Simulation summary

trigonal Cu1 Pt2 Si2 Sr1 [P-3m1, No. 164], (10-10) slab, 7.2 Å film | r2SCAN+SOC (remark: doubtful: it includes the strain energy of another functional's geometry) | surface energy: 1.64 J m-2
tetragonal Hf1 Si3 Ta4 [I4/mcm, No. 140], (101) slab, 4.5 Å film | r2SCAN+SOC | E_vac − EF: 4.12 eV